Simulation summary

At the r2SCAN+rVV10 level, the (102) surface of CaNi2Ge2 (I4/mmm) (no spin) shows a WF of 3.7 eV.
According to DFT (r2SCAN), the (31-1) surface of MgHf3N4 (C2/m) has a WF of 1.9 eV.
At the DFT (r2SCAN) level, rhombohedral TiCo4Al3(11-20) (R-3m) shows a WF of 4.7 eV.
According to DFT (r2SCAN), monoclinic Sc2Ti3Ge4(30-2) (P21/c) has a WF of 3.9 eV.
At the DFT (r2SCAN) level, the (110) surface of K2SnBi (Pbcm) shows a WF of 1.7 eV.
According to DFT (r2SCAN), the (001) surface of Sc2CuGa8 (P4/mmm) has a WF of 4.5 eV.
According to r2SCAN+rVV10, C15 SrPt2(331) has a WF of 3.2 eV.
At the DFT (r2SCAN) level, tetragonal Nb3Si2(201) (P4/mbm) shows a WF of 4.5 eV.
At the DFT (r2SCAN) level, hexagonal ScMn6Si6(10-11) (P6/mmm) shows a WF of 4.7 eV.
According to DFT (r2SCAN), the (332) surface of Hf2Ge (I4/mcm) has a WF of 4.1 eV.
According to DFT (r2SCAN), hexagonal LaPt2B(0001) (P6222) has a WF of 3.5 eV.
At the DFT (r2SCAN) level, trigonal Fe2Co3Ge(10-13) (P-3m1) shows a WF of 4.7 eV.
According to DFT (r2SCAN), monoclinic RuIr2Te6(20-1) (C2/m) has a WF of 5.1 eV.
According to DFT (r2SCAN), orthorhombic Sc2SnSb(111) (Cmcm) has a WF of 4.2 eV.
At the DFT (r2SCAN) level, the (001) surface of TiCd (P4/nmm) shows a WF of 4.0 eV.
At the DFT (r2SCAN) level, tetragonal Nb2Pd(105) (I4/mmm) shows a WF of 4.0 eV.
At the DFT (r2SCAN) level, monoclinic Pr2Rh2Cu(010) (C2/c) shows a WF of 3.2 eV.
At the DFT (r2SCAN) level, cubic ScTiRu2(110) (Fm-3m) shows a WF of 4.2 eV.
According to DFT (r2SCAN), orthorhombic UAl(061) (Cmcm) has a WF of 3.5 eV.
At the DFT (r2SCAN) level, rhombohedral Lu3Fe7Co2(10-14) (R-3m) shows a WF of 3.4 eV.
According to DFT (r2SCAN), D0a MoNi3(001) (no spin) has a WF of 4.9 eV.
At the DFT (r2SCAN) level, orthorhombic La2GeSi2(010) (Cmcm) shows a WF of 2.3 eV.
At the DFT (r2SCAN) level, orthorhombic Nb7B4C4(001) (Immm) shows a WF of 3.2 eV.
At the DFT (PBEsol) level, hexagonal Ca5CuPb3(10-11) (P63/mcm) shows a WF of 3.0 eV.